Simulation summary

Formula, Symmetry, Theory, Remark, Formation energy [eV/atom], experiment
ZnCd4S5, "I-4, tetragonal", HSE, doubtful: it includes the strain energy of another functional's geometry, -0.78, -
GaAl3Se2S2Te2, "P1, triclinic", GGA-PBEsol, -, -0.70, -
AuCs3O, "P6_3/mmc, hexagonal", HSE, -, -0.72, -
CoFeSi, "Pnma, orthorhombic", HSE, doubtful: it includes the strain energy of another functional's geometry, -0.15, -
Co5Fe2Si, "Pbam, orthorhombic", r²SCAN, -, -0.19, -
ScTiPd3Au4, Cm, mBEEF, doubtful: it includes the strain energy of another functional's geometry, -0.66, -
Ir2LaMg4, "P4_2/mnm, tetragonal", vdW-DF, doubtful: it includes the strain energy of another functional's geometry, -0.50, -
MgS, "P4_2/mnm, tetragonal", HSE, -, -1.53, "MgS (Fm-3m): formation enthalpy -347 kJ/mol, or -1.8 eV/atom (298 K)"